{"compound": "MgWB4", "space_group": "Immm", "method": "r²SCAN", "planar-surface αs [%]": 44, "plasmonic quality factor −ε1/ε2 at 633 nm": 0.21, "reflectivity R(λ = 633 nm) [%]": 52, "visible light transmittance of a film 10 nm thick [%]": 40}
{"compound": "AgIrO3", "space_group": "Cmcm", "method": "r²SCAN", "planar-surface αs [%]": 63, "plasmonic quality factor −ε1/ε2 at 633 nm": 0.00, "reflectivity R(λ = 633 nm) [%]": 32, "visible light transmittance of a film 10 nm thick [%]": 63}
{"compound": "PdSbTe", "space_group": "P213", "method": "r²SCAN+rVV10", "planar-surface αs [%]": 43, "plasmonic quality factor −ε1/ε2 at 633 nm": 0.00, "reflectivity R(λ = 633 nm) [%]": 53, "visible light transmittance of a film 10 nm thick [%]": 20, "reflectance contrast between polarisations at 633 nm [points]": 0, "second-highest principal plasma energy divided by the highest": 1}
{"compound": "Mg2Zn", "space_group": "I4/mmm", "method": "r²SCAN", "planar-surface αs [%]": 14, "plasmonic quality factor −ε1/ε2 at 633 nm": 2.10, "reflectivity R(λ = 633 nm) [%]": 87, "visible light transmittance of a film 10 nm thick [%]": 17, "reflectance contrast between polarisations at 633 nm [points]": 1, "second-highest principal plasma energy divided by the highest": 0.95}